DFT results

## intermetallic CoNiCu₁₀ [#12]
PBEsol+SOC results
total magnetic moment per atom: 0.11 μB per atom

## Ni₅GeAl [#123]
DFT (PBEsol) results
heat of formation: -0.21 eV atom⁻¹

## Ga3Al2P3Sb2 [Imm2], -3% biaxial strain in the (001) plane
DFT (r2SCAN) results
elastic strain energy: 16.96 meV/atom
average in-plane stress (σ_xx + σ_yy)/2 (tensile > 0): -4.006 GPa

## SrHOI [#186]
optB88-vdW results
calculated bandgap energy: 3.50 eV

## strontium calcium mercury phosphide SrCaHgP₂ [#36]
PET-MAD-S 1.6 (machine-learned potential) results
modulus of rigidity (Hill average): 28.34 GPa
polycrystalline Young's modulus (Hill): 71.24 GPa
ν_H: 0.257
isotropic aggregate V_P: 4.067 km/s
polycrystalline shear wave velocity: 2.327 km/s
θ_D from elastic constants: 264.1 K

## intermetallic TiOs₂Sn [#225]
DFT (PBEsol) results
remark: without LO-TO splitting
highest phonon wavenumber at q = 0 (without LO–TO splitting): 221 cm⁻¹

## lanthanum titanium nitride LaTiN₂ [#166]
hybrid DFT (HSE06) results
calculated bandgap energy: 0.00 eV

## tantalum nickel germanide TaNiGe₂ [#123]
rev-vdW-DF2 results
average DOS within approximately ±0.2 eV of the Fermi level: 1.078 states/eV per atom
mean Fermi speed: 3.046 10⁵ m/s

## hafnium tungsten oxide HfW₂O₈ [#12]
DD-RSH-CAM results
calculated direct gap E_g,dir: 6.738 eV

## YZrAs2 [R-3m], on the lattice of YZrP2
DFT (r2SCAN) results
remark: without LO-TO splitting
highest phonon wavenumber at q = 0 (without LO–TO splitting): 267 cm⁻¹

## LaIrCu [Imma]
hybrid DFT (HSE06) results
frequency of the lowest Γ-point optical mode (negative values denote imaginary frequencies): 65.34 cm⁻¹

## intermetallic HfTiMnAu [#99]
DFT (r2SCAN) results
average DOS within approximately ±0.2 eV of the Fermi level: 0.748 states/eV per atom
mean Fermi speed: 3.443 10⁵ m/s